We ran PW91 on Sc$_{4}$Os$_{2}$InAl (Pmmm) and found that its near-Fermi-level density of states (DOS, window half-width ≈ 0.2 eV) is 0.334 states/eV per atom. When a sheet of ZrS$_{2}$ (zirconium disulphide) (uniaxially strained by +1.5% along a shortest lattice vector, transverse dimensions unchanged) is calculated with WC, the wavenumber of the lowest-lying optical phonon at the Brillouin zone centre (negative if imaginary) is 150.7 cm-1. When Ag2TaNbO6 (P4/mmm) (on the lattice of K2TaNbO6) is calculated with GGA-PBE, the avg. NN distance r$_{NN}$ is 2.179 Å and the ⟨d⟩ from the Ag site to its 12 NNs is 2.846 Å. We ran GGA-PBEsol on B$_{3}$NP$_{2}$ (Imm2) ((100) in-plane biaxial strain of +2%) (remark: doubtful) and found that its m$_{e}$* is 0.36 m_e. When a sheet of CdSn$_{3}$O$_{4}$ is calculated with PW91, the formation energy from the elements is -1.18 eV atom⁻¹. We ran PBE+U on Cs$_{3}$MgNi$_{2}$F$_{9}$ (P6$_{3}$/mmc) and found that its max. atomic spin moment m$_{s}$ is 1.840 μB. When T2-MgAl$_{2}$C$_{2}$ (under biaxial strain of +2.4% in the (0001) plane, other dimensions fixed) is calculated with MACE-MPA-0+D3(BJ) (machine-learned potential), the strain energy E$_{s}$ is 17.33 meV per atom and the average of the two in-plane principal stresses (tension taken as positive) is 9.638 GPa. We ran WC on B2 MgY (initial space group: Pmma) and found that its near-Fermi-level density of states (DOS, window half-width ≈ 0.4 eV) is 1.047 states/eV per atom. When ordered Hf$_{0.75}$Zr$_{0.25}$ (Pmm2) (under 1 GPa pressure) is calculated with GGA-PBEsol, the unit cell dimension a is 3.162 Å, the b is 5.009 Å, the unit cell dimension c is 5.465 Å, the ρ$_{calc}$ is 12.02 g/cc, the avg. NN distance r$_{NN}$ is 3.095 Å and the minimum distance from Hf to its nearest neighbors is 3.093 Å. When HfSnS$_{4}$ (Cmmm) ((001) in-plane biaxial strain of -0.75%) is calculated with WC, the near-Fermi-level density of states (DOS, window half-width ≈ 0.2 eV) is 0.100 states/eV per atom. We ran GGA-PBEsol on Ta$_{2}$WC$_{3}$ (C2/m) (+2.4% axial strain in the [010] direction) (remark: doubtful) and found that its strain energy E$_{s}$ is 8.743 meV per atom. When Bi2FeAlO6 (R3) (+0.8% biaxial strain in the (11-20) plane) is calculated with GGA-PBE (remark: doubtful), the m$_{e}$* is 7.89 m_e. We ran GGA-PBE on B2AlP2N (P3m1) and found that its formation energy from the elements is 0.04 eV atom⁻¹. When β-K$_{2}$Hg$_{3}$Ge$_{2}$S$_{8}$ is calculated with GGA-PBE, the theoretical direct gap E$_{g}$,dir is 2.023 eV. We ran GGA-PBE on TaVO$_{5}$ (P2/m) (remark: doubtful: it relaxed to a cell whose proportions differ from the given one's by over 8%) and found that its theoretical direct gap E$_{g}$,dir is 1.391 eV. When SnGeSSe$_{3}$ (P3m1) is calculated with rev-vdW-DF2 (remark: doubtful: it includes the strain energy of another functional's geometry), the formation energy from the elements is -0.25 eV atom⁻¹.